Calculated properties

We ran DFT (PBEsol) on the V-Zn-Hg-Ga compound VZnHgGa in I4/mmm, tetragonal and found that its polycrystalline P-wave velocity is 4.403 km s⁻¹, its transverse elastic wave velocity in the polycrystal is 2.324 km s⁻¹ and its Θ_D (elastic) is 310.9 K.